formula, system, theory, remark, result
gas-phase reaction LaCp2(SiMe3) → LaCp2 + SiMe3, -, CCSD(T)//PBE0-D3(BJ), not checked against measurements; a large T1 diagnostic, BDE at 298 K 240.7 kJ/mol
the gas-phase reaction Ga(NMe2) → Ga + NMe2, -, ωB97M(2)//PBE0-D3(BJ), not checked against measurements, BDE at 298 K 310.4 kJ/mol
gas-phase reaction VO(OMe)3 → VO(OMe)2 + OMe, -, ωB97M-V//PBE0-D3(BJ), "not checked against measurements; unsure, as CCSD(T) disagrees", BDE at 298 K 330.9 kJ/mol; ΔG_r at 298 K and 1 bar 276 kJ/mol; ΔG_r at 500 K and 1 bar 238 kJ/mol; ΔG_r at 700 K and 1 bar 200 kJ/mol
the gas-phase reaction IrCl(CO)2 → IrCl(CO) + CO, -, PBE0-D3(BJ), not checked against measurements; spin-orbit coupling is treated only roughly, "BDE at 298 K 264.9 kJ/mol; ΔrS(298 K, 1 bar) 151 J/(mol K)"
the gas-phase reaction GeH2F2 → GeHF2 + H, -, PBE0-D3(BJ), -, "BDE at 298 K 335.4 kJ/mol; ΔrS(298 K, 1 bar) 125 J/(mol K)"
gas-phase reaction YCp3(NH3) → YCp3 + NH3, -, CCSD(T)//PBE0-D3(BJ), not checked against measurements, BDE at 298 K 77.5 kJ/mol
gas-phase reaction TaCpCl4 → TaCl4 + Cp, -, ωB97M(2)//PBE0-D3(BJ), not checked against measurements, BDE at 298 K 302.6 kJ/mol
gas-phase reaction Ni(MeCp)(allyl) → Ni(allyl) + MeCp, -, ωB97M-V//PBE0-D3(BJ), "not checked against measurements; unsure, as CCSD(T) disagrees", BDE at 298 K 359.1 kJ/mol; ΔG_r at 298 K and 1 bar 298 kJ/mol; ΔG_r at 500 K and 1 bar 256 kJ/mol; ΔG_r at 700 K and 1 bar 215 kJ/mol
the gas-phase reaction ZnCl(OSiH3) → Zn(OSiH3) + Cl, -, ωB97M(2)//PBE0-D3(BJ), -, BDE at 298 K 432.5 kJ/mol
gas-phase reaction Hf(NMe2)3(OMe) → Hf(NMe2)2(OMe) + NMe2, -, r2SCAN-D4//PBE0-D3(BJ), not checked against measurements, BDE at 298 K 360.5 kJ/mol
gas-phase reaction BiF2 → BiF + F, -, ωB97M-V//PBE0-D3(BJ), not checked against measurements; spin-orbit coupling is treated only roughly, BDE at 298 K 363.9 kJ/mol; ΔG_r at 298 K and 1 bar 332 kJ/mol; ΔG_r at 500 K and 1 bar 311 kJ/mol; ΔG_r at 700 K and 1 bar 289 kJ/mol
the gas-phase reaction HfCp2F2 → HfCp2F + F, -, ωB97M-V//PBE0-D3(BJ), not checked against measurements, BDE at 298 K 606.1 kJ/mol; ΔG_r at 298 K and 1 bar 563 kJ/mol; ΔG_r at 500 K and 1 bar 534 kJ/mol; ΔG_r at 700 K and 1 bar 506 kJ/mol
the gas-phase reaction B(OiPr)3 → B(OiPr)2 + OiPr, -, ωB97M-V//PBE0-D3(BJ), not checked against measurements, BDE at 298 K 574.2 kJ/mol; ΔG_r at 298 K and 1 bar 511 kJ/mol; ΔG_r at 500 K and 1 bar 465 kJ/mol; ΔG_r at 700 K and 1 bar 419 kJ/mol
gas-phase reaction GaCl2(acac) → GaCl2 + acac, acac: acetylacetonato, CCSD(T)//PBE0-D3(BJ), not checked against measurements, BDE at 298 K 443.3 kJ/mol
gas-phase reaction GaMe2(OAc) → GaMe2 + OAc, -, r2SCAN-D4//PBE0-D3(BJ), not checked against measurements, BDE at 298 K 454.4 kJ/mol
gas-phase reaction MoF5(OEt) → MoF5 + OEt, -, PBE0-D3(BJ), not checked against measurements, "BDE at 298 K 253.0 kJ/mol; ΔrS(298 K, 1 bar) 198 J/(mol K)"
the gas-phase reaction ScI → Sc + I, -, r2SCAN-D4//PBE0-D3(BJ), not checked against measurements; a ground state's spin is unsure, BDE at 298 K 329.6 kJ/mol
gas-phase reaction SbH2(tBu) → SbH2 + tBu, -, ωB97M(2)//PBE0-D3(BJ), -, BDE at 298 K 214.7 kJ/mol
gas-phase reaction WCl2(OiPr)4 → WCl2(OiPr)3 + OiPr, -, r2SCAN-D4//PBE0-D3(BJ), not checked against measurements, BDE at 298 K 330.9 kJ/mol
gas-phase reaction Re(CF3)(CO)5 → Re(CO)5 + CF3, -, CCSD(T)//PBE0-D3(BJ), -, BDE at 298 K 293.4 kJ/mol
the gas-phase reaction Hf(OMe)4(PH3) → Hf(OMe)4 + PH3, -, ωB97M(2)//PBE0-D3(BJ), not checked against measurements, BDE at 298 K 12.2 kJ/mol
gas-phase reaction AlMe2(OAc) → AlMe2 + OAc, -, r2SCAN-D4//PBE0-D3(BJ), not checked against measurements, BDE at 298 K 546.1 kJ/mol
gas-phase reaction ZrF2(OH)2 → ZrF2(OH) + OH, -, ωB97M-V//PBE0-D3(BJ), not checked against measurements, BDE at 298 K 533.3 kJ/mol; ΔG_r at 298 K and 1 bar 490 kJ/mol; ΔG_r at 500 K and 1 bar 461 kJ/mol; ΔG_r at 700 K and 1 bar 434 kJ/mol
gas-phase reaction SbPh3 → SbPh2 + Ph, -, PBE0-D3(BJ), not checked against measurements, "BDE at 298 K 280.9 kJ/mol; ΔrS(298 K, 1 bar) 198 J/(mol K)"
gas-phase reaction Te(iBu)2 → Te(iBu) + iBu, -, PBE0-D3(BJ), -, "BDE at 298 K 214.8 kJ/mol; ΔrS(298 K, 1 bar) 196 J/(mol K)"
gas-phase reaction Fe(guan)3 → Fe(guan)2 + guan, "guan: N,N'-diisopropyl-2-dimethylamidoguanidinato", r2SCAN-D4//PBE0-D3(BJ), not checked against measurements; a ground state's spin is unsure, BDE at 298 K 178.2 kJ/mol
gas-phase reaction Ga(dmae) → Ga + dmae, dmae: 2-dimethylaminoethoxo, CCSD(T)//PBE0-D3(BJ), not checked against measurements, BDE at 298 K 441.3 kJ/mol
the gas-phase reaction SiBr → Si + Br, -, r2SCAN-D4//PBE0-D3(BJ), -, BDE at 298 K 370.9 kJ/mol
gas-phase reaction WF2(OH)4 → WF2(OH)3 + OH, -, ωB97M(2)//PBE0-D3(BJ), not checked against measurements, BDE at 298 K 355.2 kJ/mol
the gas-phase reaction Ir(MeCp)(CO)2 → Ir(CO)2 + MeCp, -, ωB97M(2)//PBE0-D3(BJ), not checked against measurements; far from the other functionals; spin-orbit coupling is treated only roughly, BDE at 298 K 426.5 kJ/mol
gas-phase reaction V(OiPr)4 → V(OiPr)3 + OiPr, -, ωB97M-V//PBE0-D3(BJ), not checked against measurements, BDE at 298 K 340.4 kJ/mol; ΔG_r at 298 K and 1 bar 275 kJ/mol; ΔG_r at 500 K and 1 bar 229 kJ/mol; ΔG_r at 700 K and 1 bar 183 kJ/mol
the gas-phase reaction Si(NH2)2(NMe2)2 → Si(NH2)2(NMe2) + NMe2, -, ωB97M(2)//PBE0-D3(BJ), not checked against measurements, BDE at 298 K 421.6 kJ/mol